tungsten (110) after deposition of 7.1 Cl per nm² onto the bare surface, one impact of a neutral 25 eV Ar atom, incident along the normal, aimed at a point 0.1 Å from the highest atom, which is Cl, on a line that passes 0.08 Å from Cl 1.9 Å above the top and 1.30 Å from W 0.1 Å below the top, slab at 0 K by r²SCAN molecular dynamics (remark: one trajectory, not a mean) → maximum depth d_max of Ar below the topmost host atom (negative above it) -3.00 Å, projectile–Cl distance of closest approach 1.61 Å, maximum E_recoil over all W atoms of the slab 6.03 eV, maximum E_recoil over all Cl atoms of the slab 13.82 eV
unterminated amorphous Al2O3, one impact of a neutral 35 eV Ar atom, along the surface normal, targeted 0.1 Å off the highest Al atom, path 0.10 Å from Al (0.5 Å below the top) and 1.69 Å from O (at the top), 0 K slab by r²SCAN molecular dynamics (remark: one trajectory, not a mean; a learned potential made the glass) → maximum depth d_max of Ar below the topmost host atom (negative above it) -0.54 Å, projectile–Al distance of closest approach 1.40 Å, projectile–O distance of closest approach 2.00 Å, maximum E_recoil over all Al atoms of the slab 23.51 eV, maximum E_recoil over all O atoms of the slab 8.81 eV
bare Mo(110), one impact of a neutral 35 eV Ar atom, incident along the normal, aimed at a point 0.1 Å from the highest Mo atom, on a line that passes 0.10 Å from Mo at the top and 1.47 Å from Mo 2.1 Å below the top, slab at 0 K by r²SCAN molecular dynamics (remark: one trajectory, not a mean) → maximum depth d_max of Ar below the topmost host atom (negative above it) -1.30 Å, projectile–Mo distance of closest approach 1.43 Å, maximum E_recoil over all Mo atoms of the slab 23.40 eV
α-quartz SiO2(0001) slab carrying 9.7 geminal silanols per nm², onto which 5.6 HF per nm² were placed, one impact of a neutral 50 eV Ar atom, normal incidence, aimed 0.1 Å from the highest Si atom, on a line passing 0.63 Å from O 3.1 Å above the top and 0.63 Å from H 2.6 Å above the top, slab at 0 K by r²SCAN molecular dynamics (remark: one trajectory, not a mean) → maximum depth d_max of Ar below the topmost host atom (negative above it) -0.73 Å, projectile–F distance of closest approach 1.93 Å, projectile–H distance of closest approach 1.53 Å, projectile–O distance of closest approach 1.48 Å, projectile–Si distance of closest approach 3.13 Å
β-Si3N4(0001) with 6.0 NH2 and 6.0 NH per nm², after 4.0 exchanges per nm² of NH2 for F, one impact of a neutral 50 eV Ar atom, incident along the normal, aimed at a point 0.1 Å from the highest Si atom, on a line that passes 0.54 Å from H 0.8 Å above the top and 0.95 Å from N at the top, slab at 0 K by r²SCAN molecular dynamics (remark: one trajectory, not a mean) → maximum depth d_max of Ar below the topmost host atom (negative above it) 0.43 Å, projectile–F distance of closest approach 2.03 Å, projectile–H distance of closest approach 1.33 Å, projectile–N distance of closest approach 1.74 Å, projectile–Si distance of closest approach 1.59 Å, maximum E_recoil over all Si atoms of the slab 5.93 eV
hydroxylated monoclinic HfO2(-111), with 2.3 terminal OH and 2.3 bridging OH per nm², after adding 6.1 HF per nm², one impact of a neutral 25 eV Ar atom, vertical incidence, aimed 0.1 Å from the highest Hf, line passing 1.56 Å from an H at z = +0.9 Å and 1.62 Å from an H at z = +0.8 Å (z up from the top), slab 0 K by r²SCAN molecular dynamics (remark: one trajectory, not a mean) → maximum depth d_max of Ar below the topmost host atom (negative above it) -0.07 Å, projectile–F distance of closest approach 1.59 Å, projectile–H distance of closest approach 1.80 Å, projectile–Hf distance of closest approach 2.88 Å, projectile–O distance of closest approach 2.54 Å